Calculated properties

bare iridium (111) substrate, band of the symmetric Si-C stretch of CH3 bonded to Si (one mode per cell) at the reacting site after the step SiMe3* → SiMe2* + Me* (earlier: SiMe3(NMe2) dissociates at its bond to NMe2), cell area 1.0 nm² | rev-vdW-DF2 (remark: not checked against measurements; the product may have lower forms) | infrared band strength per cell for out-of-plane polarisation: 13 km/mol
GaN(10-10) slab with each top Ga terminated by a single NH2 and each top N by a single H, surface N atom (bonded to 3 H and Ga; donating an H bond to N, donating an H bond to O; 0.1 Å above the adsorbate-free surface's top heavy atom) beside reacted acetic acid (split into C2H3O2 (with no bond to the surface) and H (on N)), surface coverage 1.01 nm⁻² | PBEsol ΔSCF on r2SCAN+rVV10 geometries (remark: its lab check passed, but had no case like this; other products may be lower) | N 1s BE (vs. E_vac of the adsorbate-free surface, one-point calibration to experiment): 403.77 eV | ΔBE(N 1s) vs. the substrate peak: 2.53 eV
bare Mo(110) slab, C atom (bonded to 3 C, and to Mo of the surface) of intact adsorbed Pt(MeCp)Me3, surface coverage 0.89 nm⁻² | RPBE ΔSCF on r2SCAN+rVV10 geometries (remark: its lab check passed, but had no case like this; partly dissociated, with a bond stretched by over 18%) | BE(C 1s) relative to the Fermi edge with single-line experimental calibration: 284.67 eV
indium gallium zinc oxide (P2/m, monoclinic), Mn on the Ga site (Mn_Ga), Ga and Zn ordered in rows, charge -1, spin 5/2, about Cs symmetry, nucleus: Mn with 5 O at 2.06 to 2.27 Å, part of the defect and with the most spin | r2SCAN on HSE06 geometries (remark: transition-metal guests' couplings missed their lab check; the orbital term is left out, and may be large) | ⁵⁵Mn Fermi contact parameter: -119 MHz | dipolar part T of the ⁵⁵Mn hyperfine interaction (A∥ = a_iso + 2T): 0.83 MHz
bulk solid phase of CuO (P21/c), etch reaction CuO(s) + 2 H(Me2amd)(g) → Cu(Me2amd)2(g) + H2O(g) (Me2amd = N,N'-dimethylacetamidinate) | RPBE//r2SCAN+rVV10 (remark: only r2SCAN+rVV10 has a lab check's verdict; r2SCAN+rVV10 distorts this crystal's cell) | net reaction energy per atom removed: 0.57 eV
SiO2 layer on the (111) surface of silicon, Si atom (bonded to 4 Si at 2.38 to 2.48 Å; 1.4 Å from the defect's centre; 0.4 Å into the Si from the interface) at an O vacancy (charge 0; 1.0 Å into the amorphous SiO2 from the interface) in a stack | HSE06 ΔSCF (remark: atoms' shifts narrowly missed their lab check; one small model of the interface; the frozen core made Si's shifts 12% too large in test molecules) | ΔE_B(Si 2p) referenced to the mean E_B inside the Si without the defect: 0.32 eV
zirconium boride (P6/mmm, hexagonal), Nb on the Zr site (Nb_Zr), rich limits from the elemental reference phases or the onset of spontaneous vacancy formation, neglecting secondary compound phases | RPBE on r2SCAN geometries (remark: not checked against measurements; may not be converged with the cell's size) | solution energy of Nb under Zr-rich conditions, relative to bulk Nb: 0.81 eV | solution energy of Nb under B-rich conditions, relative to bulk Nb: -2.18 eV
Al(CH3CH(CH2)CH3)3 adsorbed on Al/Ni-terminated NiAl(110) precovered with 1.8 dmap per nm², 1.64 nm² cell, dmap: 1-dimethylamino-2-propoxide | RPBE//rev-vdW-DF2 (remark: the same calculation in rev-vdW-DF2 missed its lab check on clean surfaces) | binding energy to the surface (negative if bound): 0.59 eV
amorphous InGaO_x (In/Ga = 1/1), In atom (neighbours O at 2.10, 2.12, 2.13, 2.19, 2.22 and 2.45 Å; nearest metal Ga at 3.02 Å), defect-free, melt-quenched sample 5 | r2SCAN (remark: not checked against measurements; a learned potential made the glass) | initial-state contribution to the In 1s binding energy shift from the average over In atoms in the defect-free film: 0.02 eV
wurtzite GaN co-doped with Li (8.33% of cation sites) and Ti (16.7% of cation sites), unstressed, one Ga36Ti8Li4N48 SQS, uniform polarity inversion across the flat-layer hexagonal state | r2SCAN+rVV10 (remark: not checked against measurements) | polarisation switching barrier: 284.7 meV per formula unit | energy difference between the reversed and initial states at fixed dopant positions: -2.5 meV per formula unit | spontaneous polarisation along c, taken as half the switched charge: 131.2 μC cm⁻²
dissociation of adsorbed CH2NH to adsorbed CH2N and H on Sc/Si-terminated ScSi(010) (unit cell with c < a < b) | harmonic transition-state theory on rev-vdW-DF2 (remark: this method missed its lab check on barriers) | log10 of the forward rate coefficient in s⁻¹ at 200 °C: 3.3 | log10 of the forward rate coefficient in s⁻¹ at 300 °C: 5.0 | log10 of the forward rate coefficient in s⁻¹ at 400 °C: 6.3 | 300 °C reverse rate constant per site at unit coverages, log10(k/s⁻¹): 2.2 | log10 of the reactive uptake coefficient per gas-surface collision at T = 300 °C: 0.0
F occupying the oxygen site in amorphous 3:2:1 In-Ga-Zn oxide, O site originally coordinated by Ga (2.00 Å) and three In (2.15, 2.17 and 2.23 Å) | HISS (remark: a learned potential made the glass; not checked against measurements; one site in one model) | Fermi level, counted upwards from the conduction band minimum, at which the ion takes two electrons and parts into a neutral O vacancy and a distant ion (charge +1): 0.78 eV